gaseous TeMe(NiPr2), name: (diisopropylamido)(methyl)tellurium by G0W0@ωB97X-D3(BJ)//ωB97X-D3(BJ) (remark: not checked against measurements) => E$_{B}$ of occupied level 8 (numbered from the HOMO, degenerate levels grouped) 12.7 eV, E$_{B}$ of occupied level 9 (numbered from the HOMO, degenerate levels grouped) 13.2 eV, E$_{B}$ of occupied level 10 (numbered from the HOMO, degenerate levels grouped) 13.6 eV, E$_{B}$ of occupied level 11 (numbered from the HOMO, degenerate levels grouped) 14.3 eV, E$_{B}$ of occupied level 12 (numbered from the HOMO, degenerate levels grouped) 14.8 eV, E$_{B}$ of occupied level 13 (numbered from the HOMO, degenerate levels grouped) 15.7 eV
gaseous In(OMe), name: methoxoindium by G0W0@ωB97X-D3(BJ)//ωB97X-D3(BJ) (remark: not checked against measurements) => E$_{B}$ of occupied level 8 (numbered from the HOMO, degenerate levels grouped) 24.3 eV, E$_{B}$ of occupied level 9 (numbered from the HOMO, degenerate levels grouped) 29.2 eV
gaseous InH2(NEtMe), name: (ethylmethylamido)dihydridoindium by G0W0@ωB97X-D3(BJ)//ωB97X-D3(BJ) (remark: not checked against measurements) => E$_{B}$ of occupied level 8 (numbered from the HOMO, degenerate levels grouped) 14.3 eV, E$_{B}$ of occupied level 9 (numbered from the HOMO, degenerate levels grouped) 15.4 eV, E$_{B}$ of occupied level 10 (numbered from the HOMO, degenerate levels grouped) 15.4 eV, E$_{B}$ of occupied level 11 (numbered from the HOMO, degenerate levels grouped) 15.8 eV, E$_{B}$ of occupied level 12 (numbered from the HOMO, degenerate levels grouped) 19.2 eV, E$_{B}$ of occupied level 13 (numbered from the HOMO, degenerate levels grouped) 21.2 eV
gaseous Sn(NEtMe)4, name: tetrakis(ethylmethylamido)tin by G0W0@ωB97X-D3(BJ)//ωB97X-D3(BJ) (remark: not checked against measurements) => E$_{B}$ of occupied level 8 (numbered from the HOMO, degenerate levels grouped) 12.4 eV, E$_{B}$ of occupied level 9 (numbered from the HOMO, degenerate levels grouped) 12.8 eV, E$_{B}$ of occupied level 10 (numbered from the HOMO, degenerate levels grouped) 13.3 eV, E$_{B}$ of occupied level 11 (numbered from the HOMO, degenerate levels grouped) 13.7 eV, E$_{B}$ of occupied level 12 (numbered from the HOMO, degenerate levels grouped) 14.1 eV, E$_{B}$ of occupied level 13 (numbered from the HOMO, degenerate levels grouped) 14.5 eV
gaseous AlMe2(dmp), name: (3-dimethylaminopropyl)dimethylaluminium by G0W0@ωB97X-D3(BJ)//ωB97X-D3(BJ) (remark: not checked against measurements) => E$_{B}$ of occupied level 8 (numbered from the HOMO, degenerate levels grouped) 13.1 eV, E$_{B}$ of occupied level 9 (numbered from the HOMO, degenerate levels grouped) 13.3 eV, E$_{B}$ of occupied level 10 (numbered from the HOMO, degenerate levels grouped) 14.0 eV, E$_{B}$ of occupied level 11 (numbered from the HOMO, degenerate levels grouped) 14.7 eV, E$_{B}$ of occupied level 12 (numbered from the HOMO, degenerate levels grouped) 15.4 eV, E$_{B}$ of occupied level 13 (numbered from the HOMO, degenerate levels grouped) 16.3 eV